Simulation summary

According to DFT (PBEsol), Fe2PtNi (Cmmm) (-2% biaxial strain in the (010) plane) has a d_max from Fe to its first coordination shell of 2.591 Å and a lattice strain perpendicular to the (010) planes of 1.898 %.
According to DFT (PBE), intermetallic Fe3CoPt4Ni4 (Pmm2, #25) (+2% uniaxial strain along [100]) has a d_max from Fe to its first coordination shell of 2.736 Å and an average transverse strain of -0.706 %.